formula	space group	system	theory	remark	result
zircon (ZrSiO₄)	-	point defect V_O, net spin 1 μB at charge -1 and 0 μB at charge -2, in a metastable form at charge -1	HISS	the spin is unsure; a lower electronic state was found; such values missed their lab check	relaxation energy (charge -1, from the geometry of charge -2) 1.06 eV; Huang Rhys factor (charge -1, from the geometry of charge -2) 31; effective phonon energy (charge -1, along the -1/-2 configuration coordinate) 28 meV; relaxation energy (charge -2, from the geometry of charge -1) 1.05 eV; Huang Rhys factor (charge -2, from the geometry of charge -1) 27; effective phonon energy (charge -2, along the -1/-2 configuration coordinate) 31 meV
bixbyite In₂O₃	-	Mg_In-V_In pair, on the In site with 6 O neighbours at a mean 2.18 Å and the In site with 6 O neighbours at a mean 2.19 Å, net spin 3 μB at charge +1 and 2 μB at charge 0	DD-r²SCAN	the same atoms are lower as another defect; such values missed their lab check	relaxation energy (charge +1, from the geometry of charge 0) 0.96 eV; Huang Rhys factor (charge +1, from the geometry of charge 0) 31; effective phonon energy (charge +1, along the +1/0 configuration coordinate) 27 meV; relaxation energy (charge 0, from the geometry of charge +1) 1.16 eV; Huang Rhys factor (charge 0, from the geometry of charge +1) 34; effective phonon energy (charge 0, along the +1/0 configuration coordinate) 30 meV
diamond cubic Si	-	Pt_Si-Se_Si pair, net spin 0 μB at charge +2 and 1 μB at charge +1	DD-r²SCAN	such values missed their lab check	relaxation energy (charge +2, from the geometry of charge +1) 0.12 eV; Huang Rhys factor (charge +2, from the geometry of charge +1) 6.3; effective phonon energy (charge +2, along the +2/+1 configuration coordinate) 20 meV; relaxation energy (charge +1, from the geometry of charge +2) 0.12 eV; Huang Rhys factor (charge +1, from the geometry of charge +2) 6.2; effective phonon energy (charge +1, along the +2/+1 configuration coordinate) 20 meV
wurtzite GaN	-	Fe_Ga-Hᵢ pair, net spin 5 μB at charge +1 and 4 μB at charge 0, in a metastable form at charge +1	DD-r²SCAN	such values missed their lab check	relaxation energy (charge +1, from the geometry of charge 0) 0.68 eV; relaxation energy (charge 0, from the geometry of charge +1) 1.35 eV
low quartz (SiO₂)	-	F_O-V_O pair, net spin 1 μB at charge +2 and 0 μB at charge +1, in a metastable form at charge +1	HSE06	one charge is never the lowest (negative U); the pair isn't bound at some charges; such values missed their lab check	relaxation energy (charge +2, from the geometry of charge +1) 1.63 eV; Huang Rhys factor (charge +2, from the geometry of charge +1) 37; effective phonon energy (charge +2, along the +2/+1 configuration coordinate) 38 meV; relaxation energy (charge +1, from the geometry of charge +2) 1.91 eV; Huang Rhys factor (charge +1, from the geometry of charge +2) 53; effective phonon energy (charge +1, along the +2/+1 configuration coordinate) 31 meV
HfZrO₄	#7	point defect Sb_Hf, net spin 1 μB at charge -2 and 0 μB at charge -3, in a metastable form at charge -3	r2SCAN	one charge is never the lowest (negative U); the same atoms are lower as another defect; from an extrapolated curve; such values missed their lab check	relaxation energy (charge -3, from the geometry of charge -2) 1.32 eV; Huang Rhys factor (charge -3, from the geometry of charge -2) 53
zincblende CdTe	#216	point defect V_Cd, net spin 0 μB at charge 0 and 1 μB at charge -1	r2SCAN	the spin is unsure; one charge is never the lowest (negative U); from an extrapolated curve; such values missed their lab check	relaxation energy (charge 0, from the geometry of charge -1) 0.87 eV
3C-GaP	-	point defect V_P, net spin 1 μB at charge 0 and 0 μB at charge -1	HISS	one charge is never the lowest (negative U); such values missed their lab check	relaxation energy (charge 0, from the geometry of charge -1) 0.68 eV; relaxation energy (charge -1, from the geometry of charge 0) 0.85 eV